{"formula": "substitutional C on the O site plus added F near the a-SiO2/a-InGaZnO4 heterointerface (interface model 2)", "case": "6.6 Å into the amorphous InGaZnO4 from interface 1", "xc": "r2SCAN meta-GGA", "remark": "one site in one model; the glass itself may hold the carrier; includes a wider rearrangement of the stack; an unsure charge correction; the same calculation in HSE06 missed its lab check", "thermodynamic transition level ε(+5/+3) relative to the valence band maximum of amorphous InGaZnO4 [eV]": 1.45}
{"formula": "interstitial O near the interface of amorphous HfO2 on amorphous InGaZnO4", "case": "0.7 Å into the amorphous InGaZnO4 from interface 1, bonded to 1 In + 1 O at charge +1, bonded to 1 Ga + 1 In + 1 Zn at charge -2", "xc": "TASK", "remark": "one site in one model; the glass itself may hold the carrier; includes a wider rearrangement of the stack; the defect moves or rebonds away from this site; not converged with the cell's size; its depth differs with its charge; the same calculation in HSE06 missed its lab check", "thermodynamic transition level ε(0/-2) relative to the valence band maximum of amorphous InGaZnO4 [eV]": 1.67}
{"formula": "nitrogen substituting for oxygen near the interface of amorphous Al2O3 on amorphous InGaZnO4", "case": "6.6 Å into the amorphous InGaZnO4 from interface 2, at a site bonded to 2 Ga + 1 In + 1 Zn", "xc": "r2SCAN meta-GGA", "remark": "one site in one model; a metastable level in HSE06; the glass itself may hold the carrier; includes a wider rearrangement of the stack; not converged with the cell's size; an unsure charge correction; its depth differs with its charge; the same calculation in HSE06 missed its lab check", "thermodynamic transition level ε(+3/+2) relative to the valence band maximum of amorphous InGaZnO4 [eV]": 1.25, "thermodynamic transition level ε(+2/+1) relative to the valence band maximum of amorphous InGaZnO4 [eV]": 1.18}